Computed values

Task: estimate the HSE06 result for BaLaAuTe$_2$S (Cmcm).
Answer: computed bandgap 1.44 eV

Q: What does r2SCAN give for the lanthanum ruthenium carbide La$_3$RuC$_4$ (C2/m)?
A: The R(450 nm) is 36 %, the R(550 nm) is 45 %, the R(633 nm) is 51 % and the R(650 nm) is 51 %.

Q: What does r2SCAN+rVV10 give for the zinc plutonium chloride ZnPuCl$_6$ (P$\bar{3}$1m)?
A: The opposite-spin valence band edge below the VBM is 0.39 eV and the opposite-spin CBM relative to the overall CBM is 0.98 eV.

Q: What does r2SCAN+SOC give for the thallium niobium chloride TlNbCl$_6$ (C2/c)?
A: The spin splitting of the valence band is 0.00 meV, the k-linear spin-splitting coefficient of the valence band is 0.00 eV Å, the spin-splitting energy ΔE (CB) is 0.00 meV and the conduction-band spin-splitting coefficient α is 0.00 eV Å.

Task: estimate the r2SCAN+U result for the manganese rhodium oxide Mn$_2$Rh$_2$O$_7$ (Fd$\bar{3}$m).
Answer: R(450 nm) 13 %, R(550 nm) 18 %, R(633 nm) 35 % and R(650 nm) 36 %

Task: estimate the r2SCAN result for La2AuIn3 (Pmm2).
Answer: bulk elastic modulus 62 GPa

Q: What does r2SCAN give for the strontium indium germanide Sr$_5$In$_2$Ge (I4/mcm)?
A: The minimum In–In interatomic distance is 2.79 Å, the minimum Sr–In interatomic distance is 3.41 Å and the minimum Sr–Ge interatomic distance is 3.54 Å.

Q: What does r2SCAN give for intermetallic ZrNb$_2$Fe$_9$ (R$\bar{3}$m)?
A: The magnitude of C$_Q$(Nb) is 15.7 MHz and the position of the highest-frequency peak in the niobium NQR spectrum is 2.62 MHz.